Simulation summary

Q: What does DFT-PBEsol give for the band of the antisymmetric Si-Cl stretch of Cl bonded to Si (one mode per cell) at the reacting site after the step SiH2Cl2(g) → SiHCl2* + H* (at two bonded surface atoms (bare Si and bare Si)) on Si(110) covered with hydrogen except at the reacting site (cell covering 1.3 square nanometres) (remark: the product may have lower forms)?
A: The mean bond length ⟨r⟩ of the stretching bonds is 2.064 Å.

Q: What does DFT-PBEsol give for the band of the C-C stretch of CH bonded to two C (mixed with the bend of CH bonded to two C; skeletal bend at CH bonded to two C; the 3rd highest in wavenumber of 3 such; one mode per cell) at the reacting site after the step OH* + aniline → NHPh* + H2O on hydroxylated monoclinic HfO₂(1̄11) slab carrying 2.3 bridging and 2.3 terminal OH groups per square nanometer (cell covering 1.3 square nanometres) (remark: the product may have lower forms)?
A: The mean bond length ⟨r⟩ of the stretching bonds is 1.395 Å.